DFT results

Q: What does r²SCAN give for Ga on the Ru site (GaRu) in Ru2B3 (#194) (doped with 3.57% gallium)?
A: The D(E) averaged from about 0.4 eV below to about 0.4 eV above EF is 0.219 states/eV per atom.